[rVV10] Pt4Se3S5 [P3m1]: volume per atom = 20.1 Å³ per atom
[r2SCAN+D3(BJ)-ATM] ZrWSn2Se6S2 [C2/m, #12]: volume per atom = 25.2 Å³ per atom
[DFT-PBEsol] Ga4Al2PSb5 [P3m1]: volume per atom = 27.3 Å³ per atom
[r2SCAN+rVV10] LuScTe2BrCl [Pmm2, #25], +1.5% (001) biaxial strain: volume per atom = 31.9 Å³ per atom
[MACE-MPA-0 (machine-learned potential)] ordered GaAs0.5Sb0.5 [P3m1, #156], under uniaxial strain of -1.2% in the [11-20] direction: volume per atom = 26.6 Å³ per atom
[optB88-vdW] LaIBr2 [Cmc2_1, #36], under uniaxial strain of +2% in the [100] direction: volume per atom = 34.8 Å³ per atom
[PET-OMat-S (machine-learned potential)] Fe8Al [I4/mmm, #139]: volume per atom = 11.6 Å³ per atom
[DFT-PBEsol] GaAl4N2As3 [R3m, #160], +0.75% (0001) biaxial strain: volume per atom = 17.6 Å³ per atom